First-principles data

[DFT-PBEsol] Al3BP2As2 (space group Pmm2), neutral boron vacancy (V_{B}), supercell size: 72 atoms (remark: doubtful): net spin moment of the cell = 0.197 μB, largest spin moment on one atom = 0.017 μB
[r²SCAN+rVV10] K2NaFeO3 (space group Cmme), oxygen-site sulfur (S_{O}) (next to 1 Fe), substitution level 1/12: net spin moment of the cell = 0.000 μB, largest spin moment on one atom = 3.683 μB
[DFT (LDA)] SnGeSi2O8 (space group Pm), oxygen-site nitrogen (N_{O}) (site 2 of 8), dopant: N, 12.5%: net spin moment of the cell = 1 μB, largest spin moment on one atom = 0.687 μB
[mBEEF] Ba2LaTaO6 (space group R-3), lanthanum-site tin (Sn_{La}), substitution level 1/4 (remark: doubtful): net spin moment of the cell = 0.407 μB, largest spin moment on one atom = 0.170 μB
[HSE06+D3(BJ)] VW2TaS8 (space group P3m1), neutral V interstitial, 36-atom cell: net spin moment of the cell = 7.557 μB, largest spin moment on one atom = 2.817 μB
[r²SCAN+D4] BeZn6S4Te3 (space group Cm), Cu substituting for Zn (site 3 of 6), 1 in 12 (remark: doubtful): net spin moment of the cell = 0.250 μB, largest spin moment on one atom = 0.073 μB
[DFT-PBEsol] orthorhombic MgGeN2, germanium-site cadmium (Cd_{Ge}), substitution level 1/8: net spin moment of the cell = 1.999 μB, largest spin moment on one atom = 0.300 μB
[optB88-vdW] Bi2Sb2S3Te3, neutral bismuth-on-tellurium antisite (Bi_{Te}) (next to 2 Bi and 1 Sb) in a sheet, supercell size: 20 atoms (remark: doubtful): net spin moment of the cell = 0.000 μB, largest spin moment on one atom = 0.000 μB
[DFT-PBEsol] ordered Mg0.75Zn0.25O (space group C2/c), magnesium-site sodium (Na_{Mg}) (site 2 of 2), substitution level 1/12 (remark: doubtful: the moment doesn't fit the electron count, so bands are partly filled on this k-mesh): net spin moment of the cell = 0.708 μB, largest spin moment on one atom = 0.111 μB
[DFT-r2SCAN] HfSnGe2O8 (space group C2/m), oxygen-site nitrogen (N_{O}) (next to 1 Ge, 1 Hf and 1 Sn), substitution level 1/24: net spin moment of the cell = 1 μB, largest spin moment on one atom = 0.676 μB
[DFT-r2SCAN] MgZn3S4 (space group P3m1), Cl substituting for S (site 7 of 8), 1 in 24 (remark: doubtful): net spin moment of the cell = 0.365 μB, largest spin moment on one atom = 0.011 μB
[MS1] CsLaIn2Br6 (space group R3), neutral cesium self-interstitial (Cs_{i}), supercell size: 30 atoms: net spin moment of the cell = 0.994 μB, largest spin moment on one atom = 0.261 μB
[DFT (LDA)] Bi2Ge3O9 (space group P63/m), Si substituting for Bi, 1 in 4: net spin moment of the cell = 1 μB, largest spin moment on one atom = 0.303 μB
[DFT (LDA)] hexagonal perovskite Ba5Nb4O15, niobium-site gallium (Ga_{Nb}) (3-fold site), substitution level 1/4: net spin moment of the cell = 2 μB, largest spin moment on one atom = 0.637 μB
[DFT (LDA)] RbNaMg2P2 (space group P4mm), Ba substituting for Rb, 1 in 8 (remark: doubtful): net spin moment of the cell = 0.000 μB, largest spin moment on one atom = 0.000 μB
[DFT-PBEsol] ordered Ga0.5Al0.5P (space group P3m1), aluminum-site lead (Pb_{Al}) (site 3 of 4), substitution level 1/16 (remark: doubtful: the moment doesn't fit the electron count, so bands are partly filled on this k-mesh): net spin moment of the cell = 0.556 μB, largest spin moment on one atom = 0.067 μB